Q: What does r²SCAN+rVV10 give for F-43m AgI(100) on I-42d ZnSnSb2(100), fit 3 (remark: not checked against measurements)?
A: The band offset VBM(AgI) − VBM(ZnSnSb2) is -0.47 eV and the band offset CBM(AgI) − CBM(ZnSnSb2) is 1.03 eV.

Task: estimate the r²SCAN+rVV10 result for ZnSnP2(110) (I-42d) grown on SiGe(110) (F-43m) (remark: not checked against measurements).
Answer: band offset VBM(ZnSnP2) − VBM(SiGe) -0.52 eV and band offset CBM(ZnSnP2) − CBM(SiGe) 0.08 eV

Task: estimate the r²SCAN+rVV10 with HSE06 band edges result for Bi2GeTe4(0001) (R-3m) grown on GaP(110) (F-43m) (remark: this method missed its lab check).
Answer: band offset VBM(Bi2GeTe4) − VBM(GaP) 0.26 eV and band offset CBM(Bi2GeTe4) − CBM(GaP) -1.84 eV

Task: estimate the r²SCAN+rVV10 with dielectric-dependent hybrid r²SCAN band edges result for I-42d CdSnAs2(100) on F-43m InAs(100), fit 3 (remark: not checked against measurements).
Answer: band offset VBM(CdSnAs2) − VBM(InAs) 0.06 eV and band offset CBM(CdSnAs2) − CBM(InAs) -0.04 eV

Task: estimate the r²SCAN+rVV10 with HSE06 band edges result for I-42d CuInTe2(110) on Fm-3m PbTe(110) (remark: this method missed its lab check).
Answer: band offset VBM(CuInTe2) − VBM(PbTe) 0.14 eV and band offset CBM(CuInTe2) − CBM(PbTe) 0.77 eV

Q: What does r²SCAN+rVV10 with HSE06 band edges give for SiC(111)B (F-43m) grown on CaSnO3(01-12) (R-3)?
A: The band offset VBM(SiC) − VBM(CaSnO3) is 2.60 eV and the band offset CBM(SiC) − CBM(CaSnO3) is 0.03 eV.

Task: estimate the r²SCAN+rVV10 with HSE06 band edges result for TiO2(110) (P4_2/mnm) grown on BaAu2P4(001) (Fddd).
Answer: band offset VBM(TiO2) − VBM(BaAu2P4) -2.75 eV and band offset CBM(TiO2) − CBM(BaAu2P4) -0.13 eV

Q: What does r²SCAN+rVV10 with HSE06 band edges give for F-43m ZnTe(100) on Pnma LaAsTe(101) (remark: this method missed its lab check)?
A: The band offset VBM(ZnTe) − VBM(LaAsTe) is -0.13 eV.

Q: What does r²SCAN+rVV10 with HSE06 band edges give for InSe(0001) (R3m) grown on C(110) (Fd-3m)?
A: The band offset VBM(InSe) − VBM(C) is 1.00 eV and the band offset CBM(InSe) − CBM(C) is -3.18 eV.

Task: estimate the r²SCAN+rVV10 with HSE06 band edges result for CaAgP(10-10) (P-62m) grown on Ge2As2Te5(0001) (P-3m1).
Answer: band offset VBM(CaAgP) − VBM(Ge2As2Te5) 0.51 eV and band offset CBM(CaAgP) − CBM(Ge2As2Te5) 0.24 eV

Task: estimate the r²SCAN+rVV10 with HSE06 band edges result for LaAsTe(001) (Pnma) grown on OsSb2(010) (Pnnm) (remark: this method missed its lab check).
Answer: band offset VBM(LaAsTe) − VBM(OsSb2) 0.41 eV

Task: estimate the r²SCAN+rVV10 with HSE06 band edges result for GeSb2Te4(0001) (R-3m) grown on Rb2PtS2(011) (Immm) (remark: this method missed its lab check).
Answer: band offset VBM(GeSb2Te4) − VBM(Rb2PtS2) 0.20 eV and band offset CBM(GeSb2Te4) − CBM(Rb2PtS2) -2.09 eV